amorphous Si3N4 with 4.3 NH2 and 4.3 NH per nm², reaction [C4H11N]* + MoO2Cl2 → [C4H11N]·MoO2Cl2 at a full inhibitor layer of butylamine (bound by BuNH2 → C4H11N*; 1.7 per nm²), less one molecule per cell,, 1.16 nm² cell, gas at 10 Pa by transition-state theory on optB88-vdW//r2SCAN+rVV10 (remark: not checked against measurements; its edge-sharing tetrahedra may be unusually reactive; one patch of a glass that a learned potential made; the reference layer relaxed to a lower form; the slab has a lower form; with estimated vibrations) -> log10 of the rate constant of the reaction from the adsorbed state in s⁻¹ (400 °C) -1.2
hydroxylated ZrO$_2$($\bar{1}$11) in the monoclinic phase, with 4.5 bridging OH/nm², reaction [C5H7O2]* + MoO2Cl2 → Cl* + [C5H7O2]MoO2Cl* at a full inhibitor layer of acetylacetone (enol) (bound by Hacac + OH* → C5H7O2* + H2O; 3.0 per nm²), 1.33 nm² cell, gas at 10 Pa by transition-state theory on optB88-vdW//r2SCAN+rVV10 (remark: not checked against measurements; an unconfirmed saddle; with estimated vibrations) -> log10 of the rate constant of the reaction from the adsorbed state in s⁻¹ (400 °C) 5.6
methylated a-SiO$_2$ (SiOCH model) with 2.8 Si-CH$_3$ and 1.4 OH per nm², reaction O-[C5H10F3Si]* + Ru(EtCp)2 → O-Ru(EtCp)* + [C5H10F3Si]EtCp (Ru(EtCp)2 = bis(ethylcyclopentadienyl)ruthenium) at a full inhibitor layer of (dimethylamino)dimethyl(3,3,3-trifluoropropyl)silane (bound by SiMe2(C2H4CF3)(NMe2) + H* → SiC5H10F3* + C2H7N; 0.7 per nm²), 1.45 nm² cell, gas at 10 Pa by transition-state theory on ωB97M-V//r2SCAN+rVV10 (remark: not checked against measurements; a higher saddle may lie on the way; from a constrained structure, not a true saddle; one patch of a glass that a learned potential made; the slab may have a lower form; with estimated vibrations) -> log10 of the rate constant of the reaction from the adsorbed state in s⁻¹ (250 °C) -19.9
amorphous TiO2 with 4.1 OH per nm², reaction [C5H5N]H* + HfCl4 → [C5H5N]HfCl3* + HCl at a full inhibitor layer of pyridine (bound by pyridine + H* → C5H6N*; 1.4 per nm²), 1.46 nm² cell, gas at 10 Pa by transition-state theory on HSE06-D3(BJ)//r2SCAN+rVV10 (remark: not checked against measurements; a lower path may exist; an unconfirmed saddle; one patch of a glass that a learned potential made; the reference layer relaxed to a lower form; with estimated vibrations) -> log10 of the rate constant of the reaction from the adsorbed state in s⁻¹ (250 °C) -3.0
bare TiN(100), reaction Hf(OiPr)4 → C12H27HfO4* + H* (by C-H scission, with the H going to the surface's N; Hf(OiPr)4 = tetraisopropoxohafnium), 1.78 nm² cell, gas at 10 Pa by transition-state theory on rev-vdW-DF2//r2SCAN+rVV10 (remark: this method missed its lab check on sticking probabilities) -> log10 of the rate constant of the reaction from the adsorbed state in s⁻¹ (250 °C) 1.2
bare Cu(111), reaction SiH3(NiPr2) → SiH2(NiPr2)* + H* (SiH3(NiPr2) = (diisopropylamino)silane) at a full inhibitor layer of aniline (bound by aniline → C6H6N* + ½ H2; 5.4 per nm²), less one molecule per cell,, 1.48 nm² cell, gas at 10 Pa by transition-state theory on rev-vdW-DF2//r2SCAN+rVV10 (remark: not checked against measurements; from a constrained structure, not a true saddle; with estimated vibrations) -> log10 of the rate constant of the reaction from the adsorbed state in s⁻¹ (250 °C) -9.8
amorphous Al$_2$O$_3$ with 7.2 OH/nm², reaction Mo(MeCp)(CO)2(NO) → Mo(MeCp)(CO)(NO)* + CO (Mo(MeCp)(CO)2(NO) = dicarbonyl(methylcyclopentadienyl)(nitrosyl)molybdenum) at a full inhibitor layer of aniline (bound by aniline + OH* → C6H6N* + H2O; 4.5 per nm²), 1.11 nm² cell, gas at 10 Pa by transition-state theory on HSE06-D3(BJ)//r2SCAN+rVV10 (remark: not checked against measurements; a structure isn't fully relaxed; a surface atom is drawn up, over an unknown barrier; from a constrained structure, not a true saddle; one patch of a glass that a learned potential made; the slab has a lower form; with estimated vibrations) -> log10 of the rate constant of the reaction from the adsorbed state in s⁻¹ (250 °C) -51.5
bare Mo(110) slab, reaction Ru(EtCp)2 → Ru(EtCp)* + EtCp* (Ru(EtCp)2 = bis(ethylcyclopentadienyl)ruthenium) at a full inhibitor layer of ethanol (bound by EtOH → C2H5O* + ½ H2; 5.9 per nm²), less one molecule per cell,, 1.54 nm² cell, gas at 10 Pa by transition-state theory on rev-vdW-DF2//r2SCAN+rVV10 (remark: not checked against measurements; a spectator ligand has slipped on or left its metal; from a constrained structure, not a true saddle; the reference layer relaxed to a lower form; the top may be a constrained point on the way into the layer; with estimated vibrations) -> log10 of the rate constant of the reaction from the adsorbed state in s⁻¹ (250 °C) -8.1
amorphous HfO$_2$ with 6.7 OH/nm², reaction [I]* + HfCl4 → Cl* + [I]HfCl3* at a full inhibitor layer of iodoethane (bound by EtI → C2H5* + I*; 1.7 per nm²), less one molecule per cell,, 1.19 nm² cell, gas at 10 Pa by transition-state theory on HSE06-D3(BJ)//r2SCAN+rVV10 (remark: not checked against measurements; one patch of a glass that a learned potential made; with estimated vibrations) -> log10 of the rate constant of the reaction from the adsorbed state in s⁻¹ (250 °C) -8.3
bare Ru(0001) slab, reaction HfCp(NMe2)3 → Hf(C5H5)(NMe2)2* + NMe2* (HfCp(NMe2)3 = (cyclopentadienyl)tris(dimethylamido)hafnium) at a full inhibitor layer of butylamine (bound by BuNH2 → C4H10N* + ½ H2; 2.5 per nm²), 1.57 nm² cell, gas at 10 Pa by transition-state theory on optB88-vdW//r2SCAN+rVV10 (remark: not checked against measurements; an unconfirmed saddle; the inhibitors move aside, over an unknown barrier; with estimated vibrations) -> log10 of the rate constant of the reaction from the adsorbed state in s⁻¹ (250 °C) -14.5
bare W(110) slab, reaction [CH3S]* + Hf(NMe2)4 → NMe2* + [CH3S]Hf(NMe2)3 (Hf(NMe2)4 = tetrakis(dimethylamido)hafnium) at a full inhibitor layer of methanethiol (bound by MeSH → CH3S* + ½ H2; 8.1 per nm²), less one molecule per cell,, 1.48 nm² cell, gas at 10 Pa by transition-state theory on rev-vdW-DF2//r2SCAN+rVV10 (remark: not checked against measurements; an inhibitor lifts off the surface, over an unknown barrier; from a constrained structure, not a true saddle; the reference layer relaxed to a lower form; with estimated vibrations) -> log10 of the rate constant of the reaction from the adsorbed state in s⁻¹ (250 °C) -23.5